DFT results

When S on C's site next to interstitial F in 4H-SiC [P63mc] (4H polytype, charge 0, Cs symmetry) is calculated with RPBE at r2SCAN's lattice, the mean separation of the defect's fluorine atom from 3 neighbouring silicon atoms is 1.936 angstrom.